First-principles data

MgNi3C [Pm-3m] by r2SCAN, quasi-harmonic to first order => mean linear thermal expansion coefficient at room temperature from r2SCAN 9.0 ×10⁻⁶ K⁻¹, linear thermal expansivity α averaged from 300 K to 1000 K using the r2SCAN meta-GGA 10.2 ×10⁻⁶ K⁻¹, r2SCAN-calculated mean Grüneisen constant at room temperature 1.50, isochoric temperature derivative of pressure at room temperature from r2SCAN 4.94 MPa/K
triclinic Mg4ZrN4 [P-1] by r2SCAN, quasi-harmonic to first order => mean linear thermal expansion coefficient at room temperature from r2SCAN 8.4 ×10⁻⁶ K⁻¹, linear thermal expansivity α averaged from 300 K to 1000 K using the r2SCAN meta-GGA 10.1 ×10⁻⁶ K⁻¹, r2SCAN-calculated mean Grüneisen constant at room temperature 1.13, isochoric temperature derivative of pressure at room temperature from r2SCAN 2.75 MPa/K
Be2ScSbO6 [R-3] by r2SCAN, quasi-harmonic to first order => mean linear thermal expansion coefficient at room temperature from r2SCAN 3.7 ×10⁻⁶ K⁻¹, linear thermal expansivity α averaged from 300 K to 1000 K using the r2SCAN meta-GGA 5.3 ×10⁻⁶ K⁻¹, r2SCAN-calculated mean Grüneisen constant at room temperature 0.75, isochoric temperature derivative of pressure at room temperature from r2SCAN 2.05 MPa/K
tetragonal Nb2Ni [I4/mcm] by r2SCAN, quasi-harmonic to first order => mean linear thermal expansion coefficient at room temperature from r2SCAN 6.7 ×10⁻⁶ K⁻¹, linear thermal expansivity α averaged from 300 K to 1000 K using the r2SCAN meta-GGA 7.1 ×10⁻⁶ K⁻¹, r2SCAN-calculated mean Grüneisen constant at room temperature 1.58, isochoric temperature derivative of pressure at room temperature from r2SCAN 4.05 MPa/K
rhombohedral Li4IrGa2 [R-3m] by r2SCAN, quasi-harmonic to first order => mean linear thermal expansion coefficient at room temperature from r2SCAN 24.5 ×10⁻⁶ K⁻¹, r2SCAN-calculated mean Grüneisen constant at room temperature 1.05, isochoric temperature derivative of pressure at room temperature from r2SCAN 2.60 MPa/K
orthorhombic CrZrV2O6 [Ibca] by r2SCAN, quasi-harmonic to first order => mean linear thermal expansion coefficient at room temperature from r2SCAN 6.2 ×10⁻⁶ K⁻¹, linear thermal expansivity α averaged from 300 K to 1000 K using the r2SCAN meta-GGA 7.7 ×10⁻⁶ K⁻¹, r2SCAN-calculated mean Grüneisen constant at room temperature 1.16, isochoric temperature derivative of pressure at room temperature from r2SCAN 3.43 MPa/K
zircon-type NbBO4 by r2SCAN, quasi-harmonic to first order => mean linear thermal expansion coefficient at room temperature from r2SCAN 3.3 ×10⁻⁶ K⁻¹, linear thermal expansivity α averaged from 300 K to 1000 K using the r2SCAN meta-GGA 4.9 ×10⁻⁶ K⁻¹, r2SCAN-calculated mean Grüneisen constant at room temperature 0.94, isochoric temperature derivative of pressure at room temperature from r2SCAN 2.63 MPa/K
Cu3Si [P63/mmc] by r2SCAN, quasi-harmonic to first order => mean linear thermal expansion coefficient at room temperature from r2SCAN 16.8 ×10⁻⁶ K⁻¹, linear thermal expansivity α averaged from 300 K to 1000 K using the r2SCAN meta-GGA 17.7 ×10⁻⁶ K⁻¹, r2SCAN-calculated mean Grüneisen constant at room temperature 2.40, isochoric temperature derivative of pressure at room temperature from r2SCAN 7.98 MPa/K [experimental value: Cu3Si (phase not stated): linear thermal expansion coefficient = 14.6 10⁻⁶/K]
trigonal Sr4Re6O19 [P-3m1] by r2SCAN, quasi-harmonic to first order => mean linear thermal expansion coefficient at room temperature from r2SCAN 4.2 ×10⁻⁶ K⁻¹, linear thermal expansivity α averaged from 300 K to 1000 K using the r2SCAN meta-GGA 5.3 ×10⁻⁶ K⁻¹, r2SCAN-calculated mean Grüneisen constant at room temperature 0.83, isochoric temperature derivative of pressure at room temperature from r2SCAN 1.89 MPa/K
hexagonal LiCa3Al6O12 [P63mc] by r2SCAN, quasi-harmonic to first order => mean linear thermal expansion coefficient at room temperature from r2SCAN 1.9 ×10⁻⁶ K⁻¹, linear thermal expansivity α averaged from 300 K to 1000 K using the r2SCAN meta-GGA 3.9 ×10⁻⁶ K⁻¹, r2SCAN-calculated mean Grüneisen constant at room temperature 0.17, isochoric temperature derivative of pressure at room temperature from r2SCAN 0.28 MPa/K
orthorhombic LuYCo4 [Immm] by r2SCAN, quasi-harmonic to first order => mean linear thermal expansion coefficient at room temperature from r2SCAN 9.1 ×10⁻⁶ K⁻¹, linear thermal expansivity α averaged from 300 K to 1000 K using the r2SCAN meta-GGA 9.5 ×10⁻⁶ K⁻¹, r2SCAN-calculated mean Grüneisen constant at room temperature 1.25, isochoric temperature derivative of pressure at room temperature from r2SCAN 2.87 MPa/K
cubic Pd3USe4 [Pm-3n] by r2SCAN, quasi-harmonic to first order => mean linear thermal expansion coefficient at room temperature from r2SCAN 7.5 ×10⁻⁶ K⁻¹, linear thermal expansivity α averaged from 300 K to 1000 K using the r2SCAN meta-GGA 7.9 ×10⁻⁶ K⁻¹, r2SCAN-calculated mean Grüneisen constant at room temperature 1.12, isochoric temperature derivative of pressure at room temperature from r2SCAN 2.08 MPa/K
cubic Sc3HfIr8Al4 [Pm-3m] by r2SCAN, quasi-harmonic to first order => mean linear thermal expansion coefficient at room temperature from r2SCAN 7.5 ×10⁻⁶ K⁻¹, linear thermal expansivity α averaged from 300 K to 1000 K using the r2SCAN meta-GGA 8.0 ×10⁻⁶ K⁻¹, r2SCAN-calculated mean Grüneisen constant at room temperature 1.89, isochoric temperature derivative of pressure at room temperature from r2SCAN 4.81 MPa/K
chalcopyrite-type LiPN2 by r2SCAN, quasi-harmonic to first order => mean linear thermal expansion coefficient at room temperature from r2SCAN 7.1 ×10⁻⁶ K⁻¹, linear thermal expansivity α averaged from 300 K to 1000 K using the r2SCAN meta-GGA 9.8 ×10⁻⁶ K⁻¹, r2SCAN-calculated mean Grüneisen constant at room temperature 1.17, isochoric temperature derivative of pressure at room temperature from r2SCAN 2.98 MPa/K
tetragonal Be2GeO4 [I-4] by r2SCAN, quasi-harmonic to first order => mean linear thermal expansion coefficient at room temperature from r2SCAN 4.0 ×10⁻⁶ K⁻¹, linear thermal expansivity α averaged from 300 K to 1000 K using the r2SCAN meta-GGA 6.6 ×10⁻⁶ K⁻¹, r2SCAN-calculated mean Grüneisen constant at room temperature 0.64, isochoric temperature derivative of pressure at room temperature from r2SCAN 1.70 MPa/K
orthorhombic CaZrO3 [Pnma] by r2SCAN, quasi-harmonic to first order => mean linear thermal expansion coefficient at room temperature from r2SCAN 8.4 ×10⁻⁶ K⁻¹, linear thermal expansivity α averaged from 300 K to 1000 K using the r2SCAN meta-GGA 9.6 ×10⁻⁶ K⁻¹, r2SCAN-calculated mean Grüneisen constant at room temperature 1.56, isochoric temperature derivative of pressure at room temperature from r2SCAN 4.02 MPa/K, axial thermal expansivity along a at room temperature from r²SCAN 12.6 ×10⁻⁶ K⁻¹, coefficient of thermal expansion αb in the b direction at room temperature calculated with r2SCAN 2.1 ×10⁻⁶ K⁻¹ [experimental value: linear thermal expansion coefficient = 10.5 10⁻⁶/K (mean), linear thermal expansion coefficient = 10.3 10⁻⁶/K]